Calculated properties

r2SCAN+rVV10 predicts that a top In atom (originally bonded to 6 F) carrying 3 CF3COO (the surface has 3 F fewer) on InF3(01-12) (1.17 nm² cell) (remark: a state may be metastable) has a Bader charge of the In atom of 2.18 e, a combined Bader charge of the ligands of -2.07 e, an outward displacement of the In atom of 0.03 angstrom, a minimum In-surface bond length of 2.04 angstrom and a number of remaining In–surface bonds of 3.